DFT results

With HSE06, we obtain for cubic HfAuAl [F$\bar{4}$3m] a calculated least direct gap of 1.14 eV.